Simulation summary

| compound | space group | method | volume [Å³/atom] |
|---|---|---|---|
| Zn2Cu5Ce2 | #166 | r2SCAN | 16 |
| Sn2Pt9Rh | #123 | r2SCAN | 16 |
| In4Hg3Cl4 | #38 | r2SCAN+rVV10 | 28 |
| PaMnTeS2 | #11 | r2SCAN | 24 |
| Hf3Au4 | I4/mmm | r2SCAN | 19 |
| CrCa5N5 | #57 | r2SCAN | 15 |
| YSc2As3 | P-3m1 | r2SCAN | 22 |
| CoNi3Te8 | #12 | r2SCAN+rVV10 | 23 |